Computed values

[BLYP] BeCd4S5 (space group I-4), biaxially strained by +1.5% in the (001) plane: calculated direct gap Eg,dir = 1.494 eV
[DFT (PBEsol)] CCdFKO3 (space group P-6m2): E_f = -1.8 eV per atom
[DFT (PBEsol)] Ba2Au6Tl5Pb (space group Pm): DOS near EF (about ±0.4 eV) = 0.371 states/eV per atom
[DFT (PBEsol)] CNNb2Zr2 (space group P3m1): E_f = -0.9 eV per atom
[LAK] Ba2Cu2F2PSb (space group P4mm): DOS near EF (about ±0.2 eV) = 0.332 states/eV per atom
[HSE06 hybrid DFT] O8Pb6Sn (space group Fm-3m): electron effective mass = 0.09 m₀
[r2SCAN meta-GGA] SrLi2Au2Al2 (space group R-3m), on the lattice of SrMg2Au2Al2: mean NN distance = 2.784 Å, mean bond length between the Li site and its 10 nearest neighbours = 2.981 Å
[SCAN+rVV10] IrLiSiZr (space group F-43m): V/N = 14 Å3/atom
[DFT (PBEsol)] AuFeSb4 (space group P2/m): lattice parameter a = 5.341 Å, cell length b = 3.876 Å, lattice constant c = 6.502 Å, calculated density = 9.128 g/cm3, mean NN distance = 2.523 Å, ∠(a, c) of the conventional cell = 90.08 degrees
[DFT (PBEsol)] Sr2PtAg (space group R3m): lowest ω_opt(Γ) (< 0 if imaginary) = 64.09 cm^-1
[HSE06 hybrid DFT] Al2AsGa3P4 (space group R3m): calculated direct gap Eg,dir = 2.466 eV
[r2SCAN meta-GGA] MnRhZr2 (space group P4/mmm), P4/mmm atomic arrangement with 33% mixed pairs: V/N = 17 Å3/atom
[r2SCAN-L] NbPd (space group P4/mmm): E_f = -0.3 eV per atom
[r2SCAN meta-GGA] NO3Sr2Ta (space group Immm), at p = 4 GPa (remark: doubtful): hole effective mass (harmonic mean over directions) = 0.355 m₀
[DFT (PBEsol)] SmSF (space group P4/nmm), at 8 GPa: (V − V0)/V0 = -6.955 %
[DFT-LDA] MgZr4 (space group C2/m): DOS near EF (about ±0.2 eV) = 1.149 states/eV per atom
[DFT (PBEsol)] AuNa3S2 (space group R32), in the Ag3AuS2 lattice (remark: doubtful): electron effective mass = 0.55 m₀
[GW (G0W0@r2SCAN)] Ba3SSe2 (space group P-3m1), -1% biaxial strain in the (11-20) plane: calculated direct gap Eg,dir = 3.614 eV
[PET-OMat-S (machine-learned potential)] GaHf6NSc (space group P3m1): Hill-averaged shear modulus GH = 56.02 GPa, VRH Young's modulus = 143.6 GPa, elastic stiffness constant C11 = 189.8 GPa, elastic stiffness constant C12 = 64.08 GPa, elastic stiffness constant C13 = 72.79 GPa, elastic stiffness constant C33 = 185.7 GPa
[DFT-LDA] FeNi5 (space group Pmmm), under +1.12% shear between [001] and [010]: DOS near EF (about ±0.2 eV) = 1.180 states/eV per atom, spin polarization near the Fermi level = -69.18 %, maximum spin magnetic moment on a single atom = 2.633 μ_B
[rSCAN] hexagonal-diamond Ge, (11-20) plane strained biaxially by +4.5%, remaining dimensions unchanged: strain energy per atom = 47.81 meV atom⁻¹, mean biaxial stress (tension positive) = 6.626 GPa
[SOGGA11-X] Ag3KLiNaP2 (space group R3m): absorption edge at α = 10 μm⁻¹ = 2.940 eV, index of refraction n for 589 nm light = 2.935, index of refraction n for 193 nm light = 1.553, optical extinction coefficient at a wavelength of 193 nm = 2.017
[optPBE-vdW] ZrRuFeSn (space group F-43m), on the lattice of ZrRuFeGe: calculated energy band gap = 0.0 eV
[HSE06 hybrid DFT] F6GaK2Li (space group Fm-3m), at p = 5 GPa (remark: doubtful): hole effective mass (harmonic mean over directions) = 2.473 m₀
[DFT-LDA] PtAg (space group R-3m), +1% biaxial strain in the (0001) plane, other dimensions held: DOS near EF (about ±0.2 eV) = 0.771 states/eV per atom, ⟨vF⟩ = 4.759 10⁵ m/s
[DFT (PBEsol)] ordered Ta0.25Nb0.75Ni2 (space group P3m1), biaxially strained by +0.5% in the (10-10) plane: V/N = 13 Å3/atom
[r2SCAN+D3(BJ)] BrHILu (space group P-3m1), P-3m1 atomic arrangement with 10% mixed pairs: V/N = 23 Å3/atom
[WC] CsNbS2 (space group P-6m2): V/N = 22 Å3/atom
[DFT (PBEsol)] La2Ni3MnSi4 (space group P-4m2): K0 = 116 GPa
[PBEsol+DMFT] MnRu (space group P4/mmm): calculated energy band gap = 0.0 eV
[HSE06+D3(BJ)] AsSe4Ti (space group P2/m), in the TiAsS4 lattice: calculated energy band gap = 0.0 eV
[DFT (PBEsol)] OPrSe2V (space group C2/m), biaxially strained by -0.5% in the (001) plane: lattice parameter a = 11.30 Å, cell length b = 3.782 Å, lattice constant c = 8.256 Å, calculated density = 6.885 g/cm3, mean NN distance = 2.307 Å, minimum first-shell coordination distance d_min of V = 1.957 Å